- ZrGeO4 in Cmmm, at 4 GPa: r²SCAN0 computed E<sub>g</sub>^dir 4.351 eV
- Zn<sub>4</sub>As<sub>2</sub>IBr in I-4, -1.6% biaxial strain parallel to (100): r2SCAN computed E<sub>g</sub>^dir 1.760 eV